[r2SCAN] Cl3HMn (P-1, triclinic), nanosheet, 1-layer-thick film (remark: not the ground state): ionisation energy = 6.46 eV
[HSE06] Ni3Sr2(110) slab (Cmce, orthorhombic), d_slab = 4.5 Å: calculated electronic band gap = 0.00 eV
[PBEsol] C4Ti2VW (P-1, triclinic), substitutional chromium impurity at the tungsten site (Cr(W)), substituted fraction x = 1/4: substitution energy E_sub = 0.44 eV
[HSE06+D3(BJ)] CdI2-type Se2Sn, substitutional iridium impurity at the tin site (Ir(Sn)), substituted fraction x = 1/9: calculated widest gap in the density of states around E_F = 1.146 eV, calculated highest occupied to lowest unoccupied eigenvalue gap = 0.000 eV [observed: undoped Se2Sn (P-3m1): band gap 1.02 eV]
[DD-RSH-CAM] SrCa8Sb6 (R-3), neutral Ar interstitial, 30-atom cell: calculated widest gap in the density of states around E_F = 1.681 eV, calculated highest occupied to lowest unoccupied eigenvalue gap = 1.681 eV
[PBEsol] Ca10Bi4O3 (I4/mmm), Cl substituting for O (6-fold site), 1 in 6 (remark: doubtful): substitution energy E_sub = 3.71 eV
[r2SCAN+SOC] Ag3Cu7(110) slab (P4mm, tetragonal), d_slab = 3.9 Å (remark: doubtful): electronic DOS in a window of about ±0.2 eV centered on the Fermi energy = 0.264 states/eV per atom
[HSEsol] NaLiSeO4 (I-4), (100) surface, 13.2 Å film: calculated electronic band gap = 5.78 eV
[DD-RSH-CAM] wurtz-stannite Ag2CdGeS4, substitutional bismuth impurity at the cadmium site (Bi(Cd)), substituted fraction x = 1/4: calculated highest occupied to lowest unoccupied eigenvalue gap = 1.196 eV, total spin magnetic moment of the cell = 1 μB, largest on-site spin moment = 0.304 μB
[PBEsol] H2SSeY2 (P-3m1, trigonal), neutral yttrium vacancy defect (Vac(Y)), supercell size: 24 atoms (remark: doubtful: the moment doesn't fit the electron count, so bands are partly filled on this k-mesh): calculated widest gap in the density of states around E_F = 1.016 eV, calculated highest occupied to lowest unoccupied eigenvalue gap = 0.000 eV
[r2SCAN] Fe3Ga2 (R-3m), (11-20) surface, 8.1 Å film: magnetization M = 1.53 μB/atom
[PBEsol] Fe2S6Se9Zn13 (P1, triclinic), far configuration: total spin magnetic moment of the cell = 8 μB, largest on-site spin moment = 3.147 μB